* Pt2NiAl3 (R3m), under biaxial strain of +1% in the (11-20) plane: r2SCAN wavenumber of the lowest-lying optical phonon at the Brillouin zone centre (negative if imaginary) 73.85 cm^-1
* SrP (P-62m): r2SCAN wavenumber of the lowest-lying optical phonon at the Brillouin zone centre (negative if imaginary) 104.7 cm^-1, Tr(κL)/3 at 300 K 5.101 W/m-K, lattice thermal conductivity perpendicular to the c axis at 300 K 4.976 W/m-K, lattice thermal conductivity κL along c at 300 K 5.353 W/m-K, directionally averaged lattice thermal conductivity at 300 K without isotope scattering 5.119 W/m-K
* SrAg2Ga (R-3m): SevenNet-0 (machine-learned potential) wavenumber of the lowest-lying optical phonon at the Brillouin zone centre (negative if imaginary) 55.04 cm^-1
* K2MgPbTe4 (I-42m): PET-OMAD-S (machine-learned potential) wavenumber of the lowest-lying optical phonon at the Brillouin zone centre (negative if imaginary) 32.65 cm^-1
* ordered Sn0.5Ge0.5O (P4mm), under biaxial strain of -4.5% in the (001) plane, other dimensions fixed: rVV10 (remark: doubtful) wavenumber of the lowest-lying optical phonon at the Brillouin zone centre (negative if imaginary) 121.5 cm^-1
* Rb2LiAlF6 (P-3m1): r2SCAN wavenumber of the lowest-lying optical phonon at the Brillouin zone centre (negative if imaginary) 48.54 cm^-1
* Li3Ti3Ir3SnSi2 (Imm2), +2.25% biaxial strain in the (100) plane: PBEsol wavenumber of the lowest-lying optical phonon at the Brillouin zone centre (negative if imaginary) 97.02 cm^-1
* CdAl2SeTe3 (P1): PBEsol wavenumber of the lowest-lying optical phonon at the Brillouin zone centre (negative if imaginary) 51.69 cm^-1